crystal & system & theory & remark & result \\
\hline
an isolated pair of neutral B and In atoms & lowest electronic state found, relative to the separate atoms & scalar-relativistic MP2 & not checked against measurements & interatomic potential energy U(r) at r = 1.5 Å 4.325 eV; interatomic potential energy U(r) at r = 1.6 Å 2.506 eV; interatomic potential energy U(r) at r = 1.8 Å 0.015 eV; interatomic potential energy U(r) at r = 2 Å -0.947 eV \\
two-atom system of uncharged Al and Ta in free space & lowest state found, E(AB) − E(A) − E(B) & scalar-relativistic PBE0 & not checked against measurements; lacks spin-orbit coupling, which matters here & interatomic potential energy U(r) at r = 1.5 Å 13.54 eV; interatomic potential energy U(r) at r = 1.6 Å 8.834 eV; interatomic potential energy U(r) at r = 1.8 Å 3.261 eV; interatomic potential energy U(r) at r = 2 Å 0.391 eV; interatomic potential energy U(r) at r = 2.2 Å -1.131 eV; interatomic potential energy U(r) at r = 2.4 Å -1.873 eV \\
two-atom system of uncharged Pd and Ta in free space & lowest state found, E(AB) − E(A) − E(B) & scalar-relativistic PBE0 & not checked against measurements; lacks spin-orbit coupling, which matters here & interatomic potential energy U(r) at r = 1.8 Å 1.222 eV; interatomic potential energy U(r) at r = 2 Å -1.670 eV; interatomic potential energy U(r) at r = 2.2 Å -2.508 eV \\
two-atom system of uncharged Ti and Rh in free space & lowest state found, E(AB) − E(A) − E(B) & scalar-relativistic MP2 & not checked against measurements & interatomic potential energy U(r) at r = 0.7 Å 530.2 eV; interatomic potential energy U(r) at r = 0.8 Å 297.4 eV; interatomic potential energy U(r) at r = 0.9 Å 171.2 eV; interatomic potential energy U(r) at r = 1 Å 99.80 eV; interatomic potential energy U(r) at r = 1.1 Å 57.39 eV; interatomic potential energy U(r) at r = 1.2 Å 31.08 eV \\